Computed values

formula & system & functional & remark & induced out-of-plane polarisation at a field of 1 MV/cm, in the softer sense [μC/cm²] & stored energy density U (E = 1 MV/cm, out of plane, softer polarity) [J/cm³] \\
\hline
KTaO$_{3}$ perovskite & biaxially strained (110) film (-2%), Amm2, pc axes labelled so that a ≤ b, one domain, 0 K, fixed strain & DFT (PBEsol) & the same calculation in r2SCAN+rVV10 missed its lab check; functionals disagree on whether it's polar; seems to include a switch that may be irreversible; the cell is polar, so this may be a frozen ferroelectric's response; r2SCAN+rVV10 missed a lab check of how strain shifts anatase's soft mode; the soft mode is very sensitive to the pseudopotentials & 24.83 & 4.91 \\
perovskite SrTiO3 with 4 Ba for Sr in 8 formula units & one quasi-random cell, (110) film at -2% biaxial strain, space group Ama2, pseudocubic axes a ≤ b, single domain at 0 K and fixed strain & DFT-LDA & the same calculation in r2SCAN+rVV10 missed its lab check; for one orientation of the dopants; seems to include a switch that may be irreversible; the cell is polar, so this may be a frozen ferroelectric's response; r2SCAN+rVV10 missed a lab check of how strain shifts anatase's soft mode; omits the quantum motion that keeps real SrTiO3 non-polar & 48.61 & 3.68 \\
KNbO$_{3}$ perovskite & biaxially strained (110) film (-2%), Amm2, pc axes labelled so that a ≤ b, one domain, 0 K, fixed strain & r²SCAN+rVV10 with PBEsol's Born charges and ε∞ & this method missed its lab check; the cell is polar, so this may be a frozen ferroelectric's response; r2SCAN+rVV10 missed a lab check of how strain shifts anatase's soft mode & 2.39 & 1.22 \\